First-principles data

NiIrPt₂ in R3m, No. 160 / r²SCAN / magnetization M 0.00 μ_B/atom
CaFe2SiP in I4mm / r²SCAN / magnetization M 1.00 μ_B/atom
HfRu₂Zn in P4/mmm, No. 123 / r²SCAN / magnetization M 0.15 μ_B/atom
SrYMnSe₄ in P2₁/m, No. 11 / r2SCAN+rVV10 / magnetization M 0.00 μ_B/atom
Y₆IrTe₂ in P-62m, No. 189 / r2SCAN+rVV10 / magnetization M 0.08 μ_B/atom
FrYMnSe₃ in Cmcm, No. 63 / r2SCAN+rVV10 / magnetization M 0.00 μ_B/atom
Y2ScMg in Cmmm / r²SCAN / magnetization M 0.00 μ_B/atom
Fe₂UI₈ in C2/m, No. 12 / r2SCAN+U+rVV10 / magnetization M 0.00 μ_B/atom
Ba₂MnNbO₆ in I4/mmm, No. 139 / r2SCAN+U / magnetization M 0.00 μ_B/atom
Ba₂Co₁₂Si₇ in P-6, No. 174 / r²SCAN / magnetization M 0.37 μ_B/atom
RbNa2Mn3(P2O7)2Cl in C2/c / r2SCAN+U / magnetization M 0.00 μ_B/atom
Li₇NpS₆ in R3, No. 146 / r²SCAN / magnetization M 0.14 μ_B/atom